Simulation summary

compound & symmetry & system & functional & remark & result \\
\hline
O interstitial in low-density amorphous InGaZnO4 (4.75 g/cm³) & - & at a site where it rests at charge 0 as a peroxide ion, with O bonded to Ga at 1.90 Å, Ga at 1.95 Å, and O bonded to Zn at 2.07 Å, In at 2.33 Å & HSE06 (relaxed in HSE06) & a learned potential made the glass; not checked against measurements, and a related check on crystals missed; one site in one model & (-/0) CTL below the CBM 0.94 eV; (2-/-) CTL below the CBM 1.26 eV; (2-/0) CTL above the VBM 1.67 eV; (-/0) CTL above the VBM 1.83 eV; (2-/-) CTL above the VBM 1.51 eV \\
TiSi & Pnma & Ge on Ti's site & DFT-r2SCAN & not checked against measurements & relative formation energy of Ge (most stable site = 0) under extreme Ti-rich conditions, at which a native defect forms at no energy cost 6.86 eV; relative formation energy of Ge (most stable site = 0) under extreme Si-rich conditions, at which a native defect forms at no energy cost 0.00 eV; relative formation energy of Ge (most stable site = 0) at chemical potentials midway between the two limits 3.35 eV \\
native cobalt oxide, modelled as wurtzite CoO(0001) with 5.7 bridging OH/nm² & - & reaction Ru(EtCp)2 → C14H17Ru* + H* (by C-H scission, and then H2O leaves to the gas; Ru(EtCp)2 = bis(ethylcyclopentadienyl)ruthenium) at a full inhibitor layer of acetic acid (bound by AcOH + OH* → C2H3O2* + H2O; 5.7 per nm²), less one molecule per cell,, 1.40 nm² cell, gas at 10 Pa & transition-state theory on optB88-vdW//r2SCAN+rVV10 & not checked against measurements; this method nearly closes the oxide's gap; with estimated vibrations & k_B T² d ln k/dT for the reaction from the adsorbed state at 250 °C 1.52 eV; log k (base 10, k in s⁻¹) for the surface reaction from the adsorbed state at 250 °C -1.9; log10(k_rev/s⁻¹) at 250 °C 12.0; E_A (Arrhenius) for volatile product desorption at 250 °C 1.09 eV; log10 of the desorption rate constant of the gaseous product in s⁻¹ at 250 °C 6.6; log10 of the reactive sticking coefficient at 250 °C -17.0 \\
amorphous Si3N4 surface with 4.3 NH2 and 4.3 NH groups per nm² & - & surface Si atom (bonded to 4 N; 3.5 Å below the adsorbate-free surface's top heavy atom) beside reacted HfBr4 (split into Br3Hf (on N) and Br (on Si)), coverage 0.86 per nm² & HSE06 ΔSCF on r2SCAN+rVV10 geometries & its lab check passed, but had no case like this; one small patch, and a learned potential made the glass; the surface is metastable, as it has a lower form; other products may be lower & Si 2p3/2 XPS binding energy referred to the vacuum level of the surface before adsorption and calibrated to a single measured peak 105.36 eV; ΔBE(Si 2p3/2) vs. the substrate peak 0.09 eV \\
the gas-phase ion-pair formation e⁻ + HNEtMe → NEtMe⁺ (rearranged) + H⁻ + e⁻ & - & parent molecule: ethylmethylamine & r2SCAN-D4//ωB97X-D3(BJ) & not checked against measurements & thermochemical threshold at 0 K 8.38 eV \\
Cu (111), bare & - & reaction Zr(NMe2)4 → C8H23N4Zr* + H* (by C-H scission; Zr(NMe2)4 = tetrakis(dimethylamido)zirconium) at a full inhibitor layer of acetic acid (bound by AcOH → C2H3O2* + ½ H2; 6.7 per nm²), less one molecule per cell,, 1.48 nm² cell & rev-vdW-DF2//r2SCAN+rVV10 & not checked against measurements; the inhibitors move aside, over an unknown barrier & E(adsorbed products) − E(separated reactants) -0.88 eV \\
bare Ru(0001) & - & ordered monolayer of the sulfonic acid C4H10O3S (R-SO3H → RSO3* + ½ H2, R = butyl), 3.97 molecules per nm², 1 per cell & r2SCAN+rVV10 on rev-vdW-DF2 geometries & this kind of calculation missed its lab check; such changes were mostly too negative & work function shift ΔΦ on coating -2.93 eV \\
HfO2 (polar orthorhombic, No. 29) doped with Nb on 12.5% of cation sites and N on 6.25% of anion sites & - & stress-free, one quasi-random Hf28Nb4O60N4 cell & DFT-r2SCAN & not checked against measurements & a-axis length 5.241 Å; lattice parameter b 5.012 Å; c 5.054 Å \\
free-standing (100) film of 8 cation layers cut from body-centred tetragonal (P42/mnm) AlN & - & indexed on a 5.3 × 5.3 × 3.1 Å cell, bare & one-shot HSE06 on r2SCAN+rVV10 orbitals and geometries & not checked against measurements & γ_surf (mean of both faces) 1.67 J/m²; formation energy E_f with respect to bulk wurtzite (P63mc) 279.4 meV per cation; energy of the crystal that it was cut from relative to the bulk wurtzite (P63mc) phase 66.6 meV per cation \\
SiICH3 adsorbed on the (10-12) facet of TaSi2 with Si as the terminating layer & - & - & rev-vdW-DF2 & this method missed its lab check; some starts fell apart, so it may be short-lived & energy of formation from CH4(g), SiH4(g), HI(g) and H2(g) -1.25 eV \\
trigonal Ta2C & #164 & Al_Ta center, rich limits set by the pure elements or spontaneous vacancies, ignoring other compounds & RPBE on r2SCAN geometries & not checked against measurements & defect formation energy of dissolved Al, Ta-rich chemical potentials, bulk Al reference 1.74 eV; defect formation energy of dissolved Al, C-rich chemical potentials, bulk Al reference 0.75 eV \\
gas-phase ligand exchange between WO2Cl2 and Zn(C2H5)2 to form WO2(C2H5)Cl and Zn(C2H5)Cl & - & - & PBE0-D3(BJ)//ωB97X-D3(BJ) & not checked against measurements & molar reaction enthalpy Δ_rH at T = 298 K -54.6 kJ/mol \\
non-crystalline In-Ga oxide of metal composition In:Ga = 1:2 & - & O atom (bonded to 2 In and 1 Ga; to 2 In and 2 Ga without the defect; 3.64 Å from the defect) at an O vacancy (charge 0; the missing O was bonded to 2 In and 1 Ga; nearest metals Ga at 1.6 Å, In at 1.9 Å, In at 2.4 Å, Ga at 3.0 Å and Ga at 3.4 Å) & HSE06 on r2SCAN geometries & such values missed their lab check; a learned potential made the glass & ¹⁷O quadrupolar coupling constant C_Q 5.32 MHz \\
polar orthorhombic (Pca21) HfO2 with B on 12.5% of the cation sites and compensating vacancies on 3.12% of the O sites & - & stress-free, one quasi-random Hf28B4O62 cell, single domain, axis 1 the long one and 3 along the polarization as counted from fluorite & DFT-r2SCAN & not checked against measurements & e33 -0.90 C/m2; e31 -1.49 C/m2; e32 -0.79 C/m2; e15 -0.32 C/m2; e24 0.23 C/m2 \\
A-type La2O3 & - & Hf_i migration, path: the lowest for long-range travel within one plane, charge +4 & DFT-HSE06 & not checked against measurements & lowest eigenvalue of the saddle-point elastic dipole tensor relative to the orientation-averaged ground state (positive for lattice expansion) -0.6 eV; middle eigenvalue of ΔP = P_saddle − ⟨P_ground state⟩, with ⟨ ⟩ the average over orientations (positive for lattice expansion) 6.7 eV; maximum eigenvalue of the elastic dipole difference P_saddle − ⟨P_gs⟩, with ⟨ ⟩ the average over orientations (positive = expansive) 9.2 eV \\
amorphous phase of Mo3Si & - & melt-quenched & LDA on PBEsol geometries & not fully relaxed; a learned potential made the glass & density of states at the Fermi energy N(E_F) 0.73 states/(eV atom); energy above the Pm-3n crystal 0.358 eV/atom \\
Mo substituting for Ru at the Σ3 (112)[1-10] symmetric tilt grain boundary in CsCl-type RuAl & - & 4.59 solute atoms per nm² & DFT-r2SCAN & the solute changed the boundary's structure & shortest molybdenum-ruthenium distance 2.40 Å; shortest molybdenum-aluminum distance 2.58 Å; Bader-analysis charge state of the molybdenum solute (negative = electrons gained) -0.20 e; dilation normal to the GB plane relative to the clean GB 0.09 Å \\
H-occupied O vacancy in amorphous In-Ga oxide with In:Ga = 1:5 & - & charge +1, with H bonded to Ga at 1.62 Å, In at 2.19 Å, and 2.57 Å from the nearest O & DFT-r2SCAN & a learned potential made the glass; this method's wavenumbers just missed their lab check & highest harmonic wavenumber of H 1678 1/cm; Bader charge on H -0.46 e \\
the aqueous cleavage of the Ga-O bond of GaF2(H2O)-OGa(OH)2(H2O) (a cluster model of Ga2O3) by F⁻ & - & 3 further explicit waters, etchant at 1 mol/L, a path on which the metal first binds the new group & ωB97M-V/C-PCM//B3LYP-D4 & this method missed its lab check; the change with temperature is unreliable; the metal has fewer neighbors than in many solids, so may react far more easily than its film; the metal may hold too few waters; ωB97M-V's barriers on metals are below measured ones; forms with a further bridge, which can be much lower, were left out & log10 k (Eyring, per bond, k in s⁻¹, 80 °C, 1 M etchant) 7.5 \\
the reaction OH* → H* + O* on Al-terminated Al3Ta(110) & - & - & harmonic transition-state theory on rev-vdW-DF2 & this method missed its lab check on barriers & base-10 logarithm of the forward reaction rate constant in s⁻¹ at 200 °C 4.5; base-10 logarithm of the forward reaction rate constant in s⁻¹ at 300 °C 6.0; base-10 logarithm of the forward reaction rate constant in s⁻¹ at 400 °C 7.0 \\
bond scission of adsorbed (CH3)3CNH that gives (CH3)3CN* and H* on molybdenum (321) & - & - & harmonic transition-state theory on optB88-vdW//rev-vdW-DF2 & the same calculation in rev-vdW-DF2 missed its lab check on barriers & base-10 logarithm of the forward reaction rate constant in s⁻¹ at 200 °C 4.8; base-10 logarithm of the forward reaction rate constant in s⁻¹ at 300 °C 6.2; base-10 logarithm of the forward reaction rate constant in s⁻¹ at 400 °C 7.3; log10 of the backward rate constant in site⁻¹ s⁻¹ at 300 °C and unit coverages 0.2 \\
hydroxylated alpha-phase Al2O3 (0001) with 15.3 × 10¹⁴ bridging OH groups per cm² & - & C atom (bonded to 3 H and C; one of 4 alike) of intact adsorbed Hf(OEt)4, coverage 0.73 per nm² & HSE06 ΔSCF on r2SCAN+rVV10 geometries & its lab check passed, but had no case like this & C 1s XPS binding energy referred to the vacuum level of the surface before adsorption and calibrated to a single measured peak 289.54 eV \\
gas-phase reaction GaBr3(PH3) → GaBr3 + PH3 & - & - & PBE0-D3(BJ) & - & Ga-P bond length to the leaving ligand in the reactant 2.476 Å; total Wiberg-Mayer bond index to the leaving ligand 0.56; relaxed force constant of the cleaved bond, before cleavage 67 N/m; q_Bader(leaving ligand) in the reactant 0.21 e; vertical bond dissociation energy, electronic energy only 107 kJ/mol \\
heavily As-doped 4H-SiC (P6_3mc) with 6.25% substitution on the Si sublattice (3.0×10²¹ cm⁻³) & - & periodic array of neutral dopants, site beside 4 C (quasi-cubic), at the undoped r2SCAN lattice, site symmetry 3m, no spin-orbit coupling & LAK on r2SCAN geometries & not checked against measurements; another form is close in energy, and other methods may prefer it & dopant scattering strength for electrons 0.00 eV from the band edge at scattering vector 1.18 Å⁻¹, as rms matrix element times cell volume 18 eV Å³ \\